Computed values

Q: What does r²SCAN give for SrAu2SnS4 (space group I222, No. 23)?
A: The volume per atom is 26 A^3/atom.

Q: What does SevenNet-0+D3(BJ) (machine-learned potential) give for the (001) face of Na2Cu2ZrS4 (space group C2/m, No. 12) (19.5 Å film)?
A: The surface energy is 0.5 J m⁻².

Q: What does HSE give for neutral Si on the Co site (Si_Co) (next to 4 Co, 4 Ir and 5 Si) in IrCo3Si2 (space group Pmc21, No. 26) (24-atom cell)?
A: The average DOS within approximately ±0.4 eV of the Fermi level is 0.163 states/eV per atom, the spin polarisation in the vicinity of the Fermi level is 40.40 %, the total magnetic moment per cell is 9.002 μB and the maximum local spin moment is 1.864 μB.

Q: What does GGA-PBEsol give for RuPtNi3Al5 (space group P4mm, No. 99)?
A: The bulk modulus K is 187 GPa.

Q: What does LDA give for the (11-20) face of strontium hexafluorotitanate (space group R-3m, No. 166) (3.6 Å film)?
A: The electron affinity is 4.4 eV.

Task: estimate the LDA result for an ultrathin sheet of Ca2HgI4 (space group R-3m, No. 166) (1 layer).
Answer: electron affinity 3.2 eV

Q: What does WC give for MgNiSi (space group P4/nmm, No. 129)?
A: The softest optical mode frequency at q = 0 (negative if unstable) is 176.0 cm-1.

Task: estimate the HSE result for Pb6STe2Se3 (space group C2/m, No. 12).
Answer: theoretical energy gap 0.9 eV

Q: What does HISS give for Ti2V13W12 (space group I4/mmm, No. 139) (close pair)?
A: The average DOS within approximately ±0.4 eV of the Fermi level is 0.845 states/eV per atom.

Q: What does vdW-DF-cx give for the (11-20) surface of Ta2NbWC3 (space group R3m) (4.6 Å film)?
A: The average DOS within approximately ±0.2 eV of the Fermi level is 0.463 states/eV per atom.

Q: What does MACE-MPA-0+D3(BJ) (machine-learned potential) give for the (100) face of BaSbO2Cl (space group Cmcm, No. 63) (11.6 Å film)?
A: The surface energy is 1.0 J m⁻².

Q: What does PBEsol+SOC give for rubidium manganese trichloride (space group P4/mbm, No. 127) (remark: not the ground state)?
A: The net magnetic moment μ is 1.0 Bohr magnetons per atom.

Task: estimate the vdW-DF-cx result for Ba on the Hf site (Ba_Hf) (15-fold site) in Hf5Si3 (space group P-31m, No. 162) (1 in 30) (remark: doubtful: it includes the strain energy of another functional's geometry).
Answer: substitution energy 3.5 eV

Q: What does LDA give for the (100) face of MgPb4S4Se (space group Imm2, No. 44) (6.1 Å film)?
A: The surface energy is 0.9 J m⁻².

Q: What does r2SCAN+SOC give for a neutral vacancy on the Pd sublattice (v_Pd) in V3PdCu (space group I4mm, No. 107) (25-atom cell)?
A: The average DOS within approximately ±0.4 eV of the Fermi level is 0.878 states/eV per atom.

Task: estimate the r²SCAN result for a (0001) thin film of Ru4Co (about 11 Å thick ({111} on the underlying cubic axes)).
Answer: theoretical energy gap 0.0 eV

Q: What does r2SCAN+rVV10 give for In on the Sr site (In_Sr) in tetragonal perovskite SRO (space group I4/mcm, No. 140) (1 in 8)?
A: The average DOS within approximately ±0.4 eV of the Fermi level is 0.324 states/eV per atom, the spin polarisation in the vicinity of the Fermi level is -83.56 %, the total magnetic moment per cell is 15 μB and the maximum local spin moment is 1.159 μB.

Q: What does GGA-PBEsol give for Cs2Hg3Se4 (space group C2/m, No. 12)?
A: The length of lattice vector a is 13.74 angstrom, the b lattice parameter is 14.48 angstrom and the lattice constant c is 6.523 angstrom.

Q: What does rev-vdW-DF2 give for Cd4SnS5 (space group I4/mmm, No. 139) (remark: doubtful: it includes the strain energy of another functional's geometry)?
A: The ΔH_f is -0.6 eV/atom.

Q: What does r²SCAN give for a (100) thin film of Mn4GaAl (about 8 Å thick ({110} on the underlying tetragonal axes), with Si for the outermost Al) (remark: doubtful)?
A: The work function is 4.6 eV.

Q: What does r2SCAN-L give for the (010) face of Ba2In (space group Pnma, No. 62) (8.8 Å film)?
A: The average DOS within approximately ±0.2 eV of the Fermi level is 1.227 states/eV per atom.

Task: estimate the GGA-PBEsol result for the (010) face of K2BeO2 (space group P21/c, No. 14) (8.6 Å film).
Answer: average nearest-neighbour interatomic distance 1.927 angstrom, distance between the top and bottom atomic planes of the slab 7.351 angstrom and shortest interatomic distance 1.486 angstrom

Q: What does HISS give for neutral S on the Se site (S_Se) (3-fold site) in a sheet of Sb6S4Se2Te3 (30-atom cell) (remark: doubtful)?
A: The electron affinity is 4.3 eV.

Q: What does r2SCAN+rVV10 give for Pt3Ni4Al7 (space group P4/mmm, No. 123)?
A: The ΔH_f is -0.8 eV/atom.

Q: What does HSE give for the (100) face of MnFeSn4 (space group I422, No. 97) (9.7 Å film) (remark: doubtful)?
A: The work function is 4.3 eV.

Task: estimate the r²SCAN result for the (11-20) face of MgSc2MnO6 (space group R-3, No. 148) (5.3 Å film).
Answer: maximum local spin moment 2.520 μB

Q: What does HSE03+SOC give for δ-Pd2Al3 (space group P-3m1)?
A: The theoretical energy gap is 0.0 eV.

Task: estimate the GGA-PBEsol result for K2IrBr6 (space group C2/m).
Answer: length of lattice vector a 12.25 angstrom, b lattice parameter 7.226 angstrom and lattice constant c 7.370 angstrom

Q: What does GGA-PBEsol give for Mo3Cu (space group Pm-3n)?
A: The average DOS within approximately ±0.4 eV of the Fermi level is 0.838 states/eV per atom, the Hill-averaged shear modulus G_H is 109.2 GPa, the E_Hill is 287.4 GPa, the second-order elastic constant C11 is 483.9 GPa, the second-order elastic constant C12 is 147.1 GPa and the second-order elastic constant C44 is 81.18 GPa.

Task: estimate the OFR2 result for RbSnCl3 (space group P21/m).
Answer: volume per atom 31 A^3/atom

Task: estimate the PET-OMat-S (machine-learned potential) result for Fe on the Mo site (Fe_Mo) in V7Mo (space group R-3m, No. 166) (1 in 4).
Answer: substitution energy -0.4 eV

Q: What does HSE12s give for a neutral Sc interstitial in Sc5CSe4 (space group I4/m) (30-atom cell)?
A: The average DOS within approximately ±0.4 eV of the Fermi level is 0.385 states/eV per atom.